Calculated properties

According to rev-vdW-DF2, H* on chd-precovered Ru(10-15) (1.2 chd nm⁻²) (1.69 nm² cell, chd: 1,3-cyclohexadiene) has a shortest interfacial H–Ru bond, adsorbate H to surface Ru of 1.89 Å.